First-principles data

When the (10-11) surface of Hf2GaC (space group P63/mmc) is calculated with r2SCAN, the γ_surf is 2.20 J/m^2.